Calculated properties

| crystal | symmetry | system | method | remark | result |
|---|---|---|---|---|---|
| substitutional Al (Si site) at the (101) twin boundary of NiSi in the MnP structure | - | solute coverage of 0.99 nm⁻² | r²SCAN + Landauer transport | this method missed its lab check on pure metals' clean boundaries; a lower structure may exist; may not be converged | excess specific resistance relative to the clean boundary 0.2 fΩ m²; resistance–area product (RA) 1.87 fΩ m²; 1 − T̄ (T̄ = mean electron transmission probability) 53.9 %; G/A (Landauer) 0.2877 ×10¹⁵ S/m² |
| NiGa | Pm-3m | (110) surface plane, slab thickness 16.3 Å, 1×1 surface unit cell, geometry optimized, interplanar distance at the cut 2.03 Å, mixed Ni/Ga termination on both faces | DFT (r2SCAN) | - | work function 4.81 eV |
| zincblende ZnS | F-43m | Na on the Zn site paired with H in an interstitial position (Na_Zn–H_i), charge 0, atom: Zn with 4 S at 2.28 to 2.40 Å and 1 Na at 2.84 Å, 2.8 Å from the defect | DFT (r2SCAN) | leaves out electrons in basins with no nucleus | Zn Bader charge q (ground state) 0.91 e; shift in the QTAIM atomic charge of Zn from its value in the defect-free crystal -0.03 e |
| amorphous mixed oxide of indium, gallium and zinc in the atomic proportions 3:2:1 | - | O atom (neighbours Ga at 1.85 Å (which has 4 O), Ga at 1.88 Å (4 O), In at 2.20 Å (5 O)), defect-free, melt-quenched sample 6, broadened by 1 eV, energy scale aligned to the experimental peak of ZnO | r²SCAN with a full core hole | such values missed their lab check; a learned potential made the glass | photon energy at which the O K-edge absorption cross section first reaches 0.25 Mb 532.35 eV; O K-edge absorption centroid position in the 528–548 eV window 538.57 eV; energy of the 1st of 2 peaks in the oxygen K-edge X-ray absorption spectrum 535.2 eV; O K-edge NEXAFS peak energy (2nd peak out of 2) 545.2 eV |
| amorphous WO3 | - | reaction W-O + HF → W-F + H-O of one molecule with one W-O bond, at one 1.94 Å bond picked as typical, with the attacked W bonded to 6 O, and the leaving O to 2 W at an angle of 121° to the bond | transition-state theory on r²SCAN+rVV10 | not checked against measurements; a learned potential made the glass; its cells are open ones, with large voids; the attacked bond doesn't fully break; no tunnelling or back reaction | log10(A/s⁻¹) at 25 °C (ZPE term included in A) 12.9; log10(A/s⁻¹) at 400 °C (ZPE term included in A) 12.1; log10(A/s⁻¹) at 900 °C (ZPE term included in A) 11.8 |
| hydroxyl-terminated α-Al2O3(0001), 15.3 bridging OH per nm² | - | reaction O-H* + (O)2AlMe* → (O)3Al* + CH4 (later ligand exchange; following O-H* + AlMe3 → O-AlMe2* + CH4 and then O-H* + O-AlMe2* → (O)2AlMe* + CH4; the grafted Al is bonded to two O and one OH of the surface), 1.37 nm² supercell | r²SCAN+rVV10 | - | qB(reacting O, TS) -1.58 e; qB(reacting H, TS) 0.46 e; qB(reacting Al, TS) 2.55 e; qB(reacting C, TS) -0.61 e |
| O vacancy close to the Ge(001)/SiO2 interface | - | 2.8 Å deep in the a-SiO2 layer measured from interface 2, bonded to 2 Si | hybrid DFT (HSE06) | one site in one model; shallow levels aren't counted | q for all EF within the Ge band gap 0.00 e |
| Co(0001) with no preadsorbed species | - | band of the C-C stretch of CH bonded to two C (mixed with the bend of CH bonded to two C; bend of CH bonded to two C and two Co; the 3rd highest in wavenumber of 4 such; one mode per cell) at the reacting site after the step aniline → NHPh* + H* (aniline dissociates at a bond to H), 0.8 nm² surface cell | r²SCAN+rVV10 | not checked against measurements; the product may have lower forms | infrared band strength per cell for out-of-plane polarisation 0.1 km/mol |
| C on Si's site near the interface of SiO2 on 4H-SiC(11-20) | - | 0.6 Å into the amorphous SiO2 from interface 2, at a site bonded to 1 C + 3 O | DFT (r2SCAN) | one site in one model; the same calculation in HSE06 missed its lab check | defect effective U parameter centered on charge state +1 -0.17 eV |
| PbZrO3 | Pbam | Ag on the Zr site (Ag_Zr) | DFT (r2SCAN) | - | r_min(Ag–O), charge state q = +1 2.04 Å; displacement of Ag from the lattice site in charge state +1 0.09 Å; r_min(Ag–O), charge state q = 0 2.04 Å; displacement of Ag from the lattice site in charge state 0 0.06 Å; r_min(Ag–O), charge state q = -2 2.15 Å; displacement of Ag from the lattice site in charge state -2 0.08 Å |
| amorphous ternary oxide containing gallium and zinc in a mole ratio of 1 to 1 | - | O atom (bonded to 4 Zn at 1.90 to 2.18 Å), undefected host, quenched structure no. 8 | r²SCAN with semicore states | such values missed their lab check; a learned potential made the glass | oxygen-17 quadrupolar coupling C_Q 3.07 MHz |
| SiH2(NHtBu)2 adsorbed on hydroxylated bixbyite In2O3(111), with 3.4 bridging OH per nm² | - | molecularly adsorbed at 0.56 per nm² | r²SCAN+rVV10 | not checked against measurements; at best metastable, as a reacted form is lower in r2SCAN+rVV10 | adsorption energy (negative if bound) -1.91 eV |
| RuAl | Pm-3m | randomly placed Ta atoms on Al sites, 6.1 per 100 lattice sites, or 12% of the Al sites | DFT (PBEsol) | - | d_min(Ta–Ta) 3.06 Å; minimum Ta–Al nearest-neighbor distance 2.92 Å; minimum Ta–Ru nearest-neighbor distance 2.56 Å; d_min(Al–Al) 2.92 Å; minimum Al–Ru nearest-neighbor distance 2.55 Å; d_min(Ru–Ru) 2.92 Å |
| SiO2 on polar GaN surfaces | - | Ga atom (bonded to 1 H at 1.54 Å and 3 O at 1.81 to 1.87 Å; bonded to the added H; 2.8 Å into the amorphous SiO2 from the interface at the N face (000-1) of GaN) at interstitial H (charge -1; 4.0 Å into the amorphous SiO2 from the interface at the N face (000-1) of GaN) in a stack | PBEsol ΔSCF on HSE06 geometries | atoms' shifts narrowly missed their lab check; one small model of the interface; atoms move off their sites | Ga 2p binding-energy shift excluding final-state screening, vs. the same atom with no defect -1.08 eV; screening part of the defect-induced Ga 2p core-level shift (same atom, with vs. without the defect) 0.14 eV |
| reaction of HF with Si(OH)2F–OSi(OH)3 (model compound for SiO2) that cleaves the Si–O linkage in aqueous solution | - | explicit solvation by 4 further H2O, 1 mol dm⁻³ etchant, associative mechanism as an alternative to the lowest route found | ωB97M-V/C-PCM//B3LYP-D4 | this method missed its lab check | effective activation Gibbs energy at 25 °C (maximum rise above the lowest preceding minimum, reactants included) 50.3 kJ/mol |
| the reactant complex of the gas-phase reaction MoOF4 + Si(OSiH3)3 → MoF4 + Si(O)(OSiH3)3 | - | doublet; second reactant: a molecular model of an E′ centre, which is a threefold Si with an unpaired electron; surface modeled: silica | r²SCAN-D4//ωB97X-D3(BJ) | not checked against measurements | enthalpy relative to the separated reactants at 298 K -17.9 kJ/mol |